{"formula": "4H-Si", "xc": "r2SCAN", "bulk modulus B0 [GPa]": 97, "experimental value": "Si (diamond, Fd-3m): bulk modulus 98.8 GPa"}
{"formula": "HgTe", "sg": "P42/mnm", "xc": "r2SCAN with spin-orbit coupling", "signed inversion gap at the r2SCAN level (positive if normal, negative if inverted) [eV]": -0.54}
{"formula": "CaBiMgSbO6", "sg": "P21", "xc": "r2SCAN with the gap of HSE06, with independent particles", "largest principal static electronic refractive index n(0)": 2.07, "Wemple–DiDomenico oscillator energy [eV]": 8.7}
{"formula": "CdZn2Ge3As2P4", "sg": "Fdd2", "xc": "AMSET (on r2SCAN's bands)", "μn (photodiode) [cm² V⁻¹ s⁻¹]": 2149.4, "hole drift mobility in the photodiode [cm² V⁻¹ s⁻¹]": 336.9}
{"formula": "Li2Nb3O6", "sg": "P63/mcm", "xc": "PBEsol", "calculated band-gap energy [eV]": 0.0}
{"formula": "CaPt2O5", "sg": "Cmcm", "xc": "HSE06", "magnetic moment per atom [μB per atom]": 0.0}
{"formula": "WSiO5", "sg": "C2/c", "xc": "r2SCANh, of the electrons alone, at long wavelengths", "refractive index anisotropy (Δn)": 0.356, "refractive index n": 2.038}
{"formula": "Tl2O", "sg": "P-3m1", "xc": "rev-vdW-DF2", "magnetic moment per atom [μB per atom]": 0.0}
{"formula": "MnV3Cl8", "sg": "P-3m1", "xc": "r2SCAN+U+rVV10", "density [g/cc]": 3.11, "energy relative to the most stable decomposition products [meV per atom]": 0}
{"formula": "Ti2RuO6", "sg": "P42/mnm", "xc": "HSE06, on the structure from r2SCAN", "high-frequency dielectric constant": 7.07}
{"formula": "Zr3BeAlC4", "sg": "R3m", "xc": "r2SCAN+rVV10", "ΔHf [eV/atom]": -0.8}
{"formula": "TlSr2Sm2Ni2O9", "sg": "Fmm2", "xc": "r2SCAN", "volume [Å³/atom]": 13}
{"formula": "InSnSe3", "sg": "R-3", "xc": "r2SCAN+rVV10", "density [g/cc]": 5.75, "energy relative to the most stable decomposition products [meV per atom]": 70, "cohesive energy [eV/atom]": 3.34}
{"formula": "AgCuRh2O4", "sg": "P-6m2", "case": "temperature: 300", "xc": "r2SCAN+U", "c-axis lattice thermal conductivity at room temperature from the Boltzmann transport equation with r2SCAN+U [W/(m·K)]": 36.57}
{"formula": "HoRhO3", "sg": "P21/m", "xc": "r2SCAN+U", "density [g/cc]": 8.52, "energy relative to the most stable decomposition products [meV per atom]": 51}
{"formula": "paramelaconite (Cu4O3)", "case": "temperature: 300, grain: 50", "xc": "Boltzmann equation in r2SCAN+U", "r2SCAN+U BTE mode-averaged phonon linewidth normalized by frequency at room temperature [%]": 1.04, "off-diagonal share of the phonon thermal conductivity at room temperature in an r2SCAN+U BTE calculation [%]": 2.81}
{"formula": "Cd2ZnAsI3", "sg": "Pm", "xc": "strained cells' stresses (r2SCAN+rVV10)", "longitudinal elastic stiffness given to AMSET [GPa]": 32}
{"formula": "Ta2W3Si10", "sg": "I4/mmm", "case": "(107) surface", "xc": "r2SCAN+rVV10", "γ_surf [J m⁻²]": 2.6}
{"formula": "ZrNb7", "sg": "P4/mmm", "xc": "r2SCAN", "ΔHf [eV/atom]": 0.0}
{"formula": "wurtzite Ge0.5Si0.5", "xc": "r2SCAN+rVV10", "G-modulus [GPa]": 64, "Young's modulus [GPa]": 153}
{"formula": "NaB12", "sg": "Fm-3m", "case": "(111) surface, alt. termination", "xc": "r2SCAN", "γ_surf [J m⁻²]": 2.8}
{"formula": "MgGa4Al7Nb3O24", "sg": "Cm", "xc": "r2SCAN", "remark": "without LO-TO splitting", "highest-frequency Γ mode without LO–TO splitting [1/cm]": 879}
{"formula": "Ga4As2S3", "sg": "Cmc21", "xc": "r2SCAN+rVV10", "density [g/cc]": 4.31, "energy relative to the most stable decomposition products [meV per atom]": 22, "cohesive energy [eV/atom]": 3.68}
{"formula": "Ga2Te5", "sg": "P4/mcc", "xc": "r2SCAN+rVV10", "magnetic moment per atom [μB per atom]": 0.0}